{"formula": "gaseous TiOI⁻", "case": "triplet, anion of: iodooxotitanium", "xc": "ωB97M-V//ωB97X-D3(BJ)", "remark": "the singlet is spin-contaminated, so the true gap is probably about twice this", "relative electronic energy of the singlet (triplet = 0) [eV]": 0.14}
{"formula": "non-crystalline In–Ga–Zn oxide with [In]:[Ga]:[Zn] = 1:4:1", "case": "Ga atom (neighbours O at 1.85, 1.87, 1.88 and 1.95 Å; nearest metal Ga at 2.93 Å; 5.34 Å from the defect) at an O vacancy (charge +1; the missing O was bonded to 3 Ga; nearest metals Ga at 1.8 Å, Ga at 2.4 Å, Ga at 2.8 Å, Ga at 2.9 Å and Ga at 3.1 Å)", "xc": "LAK on r2SCAN geometries", "remark": "not checked against measurements; a learned potential made the glass; the isotropic part lacks core polarization; this form is never the stable one in HSE06", "⁶⁹Ga isotropic hyperfine coupling constant [MHz]": 52.4, "⁶⁹Ga principal hyperfine coupling (smallest in magnitude) [MHz]": 50.5, "⁶⁹Ga hyperfine coupling A_yy (intermediate-magnitude principal value) [MHz]": 50.7, "⁶⁹Ga hyperfine tensor eigenvalue of greatest magnitude [MHz]": 56.0}
{"formula": "non-crystalline In–Ga–Zn oxide with [In]:[Ga]:[Zn] = 2:1:3", "case": "O atom (neighbours Ga at 1.81 Å (which has 3 O), Ga at 1.83 Å (4 O), In at 2.18 Å (6 O); 3.02 Å from the defect) at an O vacancy (charge +1; the missing O was bonded to 1 Ga and 3 Zn; nearest metals Ga at 1.8 Å, Zn at 1.9 Å, Zn at 2.4 Å, Zn at 2.4 Å and Zn at 3.3 Å)", "xc": "r2SCAN", "remark": "a learned potential made the glass; it may ionize in a larger cell; this form is never the stable one in HSE06", "s-projected atomic spin population (PAW sphere) [electrons]": 0.002, "atomic p spin population (PAW sphere) [electrons]": 0.047}
{"formula": "clean strained-Si (001) surface (2×1, −1.5% in-plane strain)", "case": "reaction Sn (adatom) + Si (top layer) → Sn (top layer) + Si (adatom) (an adatom's exchange into the top layer), surface cell area 2.29 nm²", "xc": "HSE06-D3(BJ)//r2SCAN+rVV10", "remark": "not checked against measurements; a bare dimer is flat rather than buckled in some state; a spin crossing wasn't calculated", "barrier height with respect to an intermediate [eV]": 1.42, "activation energy of the reverse reaction [eV]": 1.14, "overall barrier height, largest energy difference between any state and a later, higher one [eV]": 1.42}
{"formula": "the reaction PF* → F* + P* on Ru/Si-terminated CsCl-type RuSi(110)", "xc": "optB88-vdW//rev-vdW-DF2", "remark": "not checked against measurements", "ΔE_r (each adsorbed species calculated separately) [eV]": -0.65}
{"formula": "the reaction CH3CCH2* → CH2CCH2* + H* on Co(0001)", "xc": "RPBE//rev-vdW-DF2", "remark": "not checked against measurements; the program warned about an electronic state", "ΔE_r (each adsorbed species calculated separately) [eV]": 0.21}
{"formula": "Si0.5Ge0.5(100)-(2×1) with the dangling bond of every dimer atom saturated by one H", "case": "F atom (bonded to Si of the surface; F-surface Si 1.62 Å; one of 2 alike) of reacted ClF3 (split into Cl (on Si) and 3 × F (on Si)), surface concentration Γ = 0.82 nm⁻²", "xc": "r2SCAN ΔSCF on r2SCAN+rVV10 geometries", "remark": "one random arrangement of the alloy; other products may be lower", "F 1s XPS binding energy referred to the vacuum level of the surface before adsorption and calibrated to a single measured peak [eV]": 690.19}
{"formula": "gas-phase fragmentation of the ReO(OH)⁻ anion to O⁻ and neutral Re(OH)", "xc": "ωB97M-V//ωB97X-D3(BJ)", "remark": "not checked against measurements", "dissociation energy D_0 [eV]": 6.76}
{"formula": "[Zn(C4H4O5)(H2O)5] in aqueous solution", "case": "octahedral, singlet, ligand bound by 1 carboxyl O, protonated at alcohol O; ligand, in any protonation state: L-malate", "xc": "B3LYP-D4/C-PCM with 12 explicit outer waters", "avg. d(Zn–O_carboxyl) [angstrom]": 2.083, "average zinc–water bond length [angstrom]": 2.149, "number of H-bonds donated by the solute to the outer waters": 7, "total number of HBs accepted from the outer solvating waters": 9}
{"formula": "BaPdAs", "sg": "P-6m2", "case": "r2SCAN structure", "xc": "LAK", "remark": "without dispersion, so weakly bound layers or chains may lie too far apart", "average Fermi velocity [×10⁵ m/s]": 7.22}
{"formula": "layered hexagonal (held flat) Al0.67Sc0.33N with Ca on 2.08% of the cation sites and O on 2.08% of the anion sites", "case": "stress-free, one quasi-random Al31Sc16CaN47O cell", "xc": "r2SCAN", "remark": "not checked against measurements", "cell length a [angstrom]": 3.446, "lattice constant c [angstrom]": 4.304}
{"formula": "substitutional Al on the Hf site with a paired O vacancy at the 180° domain boundary on the (110) plane in polar Pca2₁ Hf0.5Zr0.5O2", "case": "with the tetragonal pattern reversed and the polar layers in register, cations ordered in planes that alternate along c, charge +1, defect at (0, 0, 0) and (0.25, -0.25, -0.25) of the non-polar parent's cell, 3-fold O site, one defect per 74 Å² of wall, wall moving with oxygen crossing the cation plane", "xc": "r2SCAN on r2SCAN+rVV10 geometries", "remark": "not checked against measurements; depends on the cell's width", "ΔE‡ for motion of the undefected domain wall, same area of wall [eV]": 0.262}